{"compound": "PdPt7Ge2", "space_group": "Cm", "method": "optB88-vdW", "remark": "doubtful", "DOS within ~0.2 eV of EF [states/eV per atom]": 0.604}
{"compound": "tetragonal Ag2Y2Sr3O5Se2", "space_group": "I4/mmm", "method": "SevenNet-l3i5 (machine-learned potential)", "G_Hill [GPa]": 23.41, "VRH-averaged elastic modulus E [GPa]": 63.36, "C11 [GPa]": 113.7, "C12 [GPa]": 94.58, "C13 [GPa]": 42.87, "C33 [GPa]": 88.44}
{"compound": "Mg3ZnNi2In3", "space_group": "P-62m", "method": "DFT (PBEsol)", "average volume per atom [Å^3/atom]": 17.2}
{"compound": "Mg2Cd3Se2S3", "space_group": "Cm", "method": "DFT (r2SCAN)", "longitudinal sound speed in the polycrystalline material [km/s]": 4.372, "transverse elastic wave velocity in the polycrystal [km/s]": 2.055, "elastic-constant Debye temperature TD [K]": 233.7}
{"compound": "orthorhombic Zn3V", "space_group": "Cmcm", "method": "HSEsol", "remark": "doubtful: it includes the strain energy of another functional's geometry", "relative total energy (Pm-3m phase taken as zero) [meV/atom]": 46.13}
{"compound": "NbNi3", "space_group": "Pmmn", "system": "-1% uniaxial strain along [010]", "method": "DFT (PBEsol)", "remark": "without LO-TO splitting", "highest phonon wavenumber at q = 0 (without LO–TO splitting) [cm^-1]": 275}
{"compound": "monoclinic Sc3AsS2Se4", "space_group": "Cm", "system": "+2.25% uniaxial strain along [010], other dimensions held", "method": "DFT (LDA)", "E_strained − E_unstrained [meV/atom]": 3.986, "uniaxial stress (+ tensile, − compressive) [GPa]": 2.605}
{"compound": "rhombohedral TlInK2I6", "space_group": "R3", "method": "DFT (r2SCAN)", "formation energy [eV atom⁻¹]": -1.21}
{"compound": "Co2GaGe2", "space_group": "P-3m1", "method": "vdW-DF-C09", "DOS within ~0.2 eV of EF [states/eV per atom]": 0.336}
{"compound": "monoclinic ZrHfLa2O7", "space_group": "Cm", "system": "at 15 GPa", "method": "DFT (r2SCAN)", "static k value": 21.9}
{"compound": "tetragonal AgLaZnCa", "space_group": "P4mm", "method": "hybrid DFT (HSE06)", "remark": "doubtful", "⟨vF⟩ [10⁵ m/s]": 4.036}
{"compound": "trigonal Ta2W2S7Se", "space_group": "P3m1", "method": "rVV10", "average volume per atom [Å^3/atom]": 19.7}